Within HSE06, the F dopant at the O site of amorphous Ga-Zn-O with cation ratio Ga:Zn = 5:1 (at an O site with original Ga–O bond lengths of 1.85, 1.86 and 1.96 Å, E_F at the CBM, referenced to ½F2 and ½O2) (remark: a learned potential made the glass; not checked against measurements; one site in one model; may include the glass's own relaxation; includes a lasting rearrangement of the glass) is found to have a formation energy (charge +1) of -0.14 eV. Within r2SCAN+rVV10//rev-vdW-DF2, Ni(CH3N(CH3)CH2C(CH3)O) adsorbed on Al-terminated Ni2Al3(10-11) (remark: the same calculation in rev-vdW-DF2 missed its lab check) is found to have a formation energy (against Ni(s), CH4(g), H2O(g), NH3(g) and H2(g)) of 3.12 eV. Within r²SCAN, a near-interface interstitial H atom in the Si3N4-on-GaN(1-100) stack (0.8 Å into the amorphous Si3N4 from interface 2, bonded to 1 N at charge +1, bonded to 1 Ga + 1 Si at charge -1, Fermi level at the VBM of GaN, against H2 molecules) (remark: one site in one model; not checked against measurements) is found to have a formation energy (charge +1) of -2.05 eV, a formation energy (charge 0) of 2.28 eV and a formation energy (charge -1) of 3.50 eV. Within rev-vdW-DF2, adsorbed CH3O on Mo(110) with preadsorbed PF3 at 3.6 per nm² (in-plane cell area 1.12 nm²) (remark: this method missed its lab check on clean surfaces) is found to have a formation energy (against CH4(g), H2O(g) and H2(g)) of -0.72 eV and a change in adsorption energy from the clean surface (positive if weaker) of -0.19 eV. Within r2SCAN+rVV10//rev-vdW-DF2, Al(CH3CH(CH2)CH3)(acac) adsorbed on Al/Ru-terminated RuAl(110) (acac: acetylacetonate) (remark: the same calculation in rev-vdW-DF2 missed its lab check; the slab's lower magnetic state isn't used) is found to have a formation energy (against Al(s), CH4(g), H2O(g) and H2(g)) of 4.19 eV. HCOO adsorbed on Ir(111) precovered with 2.5 Me-amd per nm² (1.61 nm² cell, Me-amd: N,N'-dimethylacetamidinate) was studied in optB88-vdW//rev-vdW-DF2 (remark: the same calculation in rev-vdW-DF2 missed its lab check on clean surfaces), where its formation energy (against H2O(g), CH4(g) and H2(g)) equals 0.94 eV. Within RPBE//rev-vdW-DF2, SiHCl2 on N(CH3)2-precovered (4.0 nm⁻²) Si-terminated tetragonal WSi2(112) (in-plane cell area 1.24 nm²) (remark: the same calculation in rev-vdW-DF2 missed its lab check on clean surfaces) is found to have a formation energy (against HCl(g), SiH4(g) and H2(g)) of -0.48 eV. Within optB88-vdW//rev-vdW-DF2, BCl on Rh(100) (remark: the same calculation in rev-vdW-DF2 missed its lab check) is found to have a formation energy (against BH3(g), HCl(g) and H2(g)) of -3.02 eV. Sn on Si's site near the interface of pseudomorphic Si0.75Ge0.25 on Si(001) (2.1 Å into the Si0.75Ge0.25 from interface 1, at a site bonded to 4 Si, Fermi level at the VBM of Si0.75Ge0.25, against grey Sn and Si) was studied in HISS (remark: one site in one model; a hybrid's energy for a metal is a doubtful reference; not checked against measurements), where its formation energy (charge 0) equals 0.53 eV. CH3NC(CH2)NCH2 adsorbed on Al/Cu-terminated η2-CuAl(001) (axes b < c < a) was studied in RPBE//rev-vdW-DF2 (remark: the same calculation in rev-vdW-DF2 missed its lab check), where its formation energy (against CH4(g), NH3(g) and H2(g)) equals 5.55 eV. F interstitial in amorphous In-Ga-Zn-O (In:Ga:Zn = 3:1:1) (site where it relaxes to a fluoride ion in the -1 charge state, d(F–In) = 2.24, 2.34, 2.47 Å, E_F = E_C, μ_F = ½E(F2)) was studied in HSE06 (relaxed in HSE06) (remark: a learned potential made the glass; not checked against measurements; one site in one model), where its formation energy (charge -1) equals -3.05 eV. Within HISS, an O vacancy near the interface of HfO2/SiO2 on Si(001) (model 2) (0.1 Å into the amorphous SiO2 from interface 3, the second interface of SiO2 with HfO2, at a site bonded to 1 Hf + 1 Si, Fermi level at the VBM of Si, against O2 molecules) (remark: one site in one model; not checked against measurements) is found to have a formation energy (charge 0) of 6.10 eV. Within HSE06, an O-vacancy defect near the HfO2(100) (orthorhombic)/Al2O3 (amorphous) interface (1.9 Å into the amorphous Al2O3 from interface 2, at a site bonded to 3 Al, Fermi level at the VBM of orthorhombic HfO2, against O2 molecules) (remark: one site in one model; a lower structure may be missing; not checked against measurements) is found to have a formation energy (charge +2) of -1.16 eV. Within HISS, fluorine substituting for oxygen in amorphous Ga2O3 (at an O site with original Ga–O bond lengths of 1.84, 1.84 and 1.91 Å, E_F at the CBM, referenced to ½F2 and ½O2) (remark: a learned potential made the glass; not checked against measurements; one site in one model; may include the glass's own relaxation; includes a lasting rearrangement of the glass) is found to have a formation energy (charge +1) of 1.18 eV. Within HSE06, interstitial Cl in amorphous In-Zn oxide (In:Zn = 1:1) (at a site where it rests at charge -1 as a chloride ion, with Cl bonded to Zn at 2.36 Å, Zn at 2.51 Å, Zn at 2.69 Å, Fermi level at the conduction band minimum, against ½Cl2) (remark: a learned potential made the glass; not checked against measurements; one site in one model) is found to have a formation energy (charge -1) of -0.57 eV. Within optB88-vdW//rev-vdW-DF2, CHCHCH adsorbed on Ni/Si-terminated NiSi(010) (axes b < a < c) (remark: the same calculation in rev-vdW-DF2 missed its lab check) is found to have a formation energy (against CH4(g) and H2(g)) of 2.74 eV.